Simulation summary

Compound & System & Method & Remark & Length of the shortest adsorbate-to-surface Si-Mo bond [angstrom] & Length of the shortest adsorbate-to-surface H-Mo bond [angstrom] & Largest change in Si-H bond length on adsorption [angstrom] \\
\hline
SiH4 adsorbed on the clean Mo(110) surface & undissociated, 0.89 molecules/nm² & r2SCAN+rVV10 & partly dissociated, with a bond stretched by over 18%; at best metastable, as a reacted form is lower in r2SCAN+rVV10 & 2.51 & 1.81 & 0.268 \\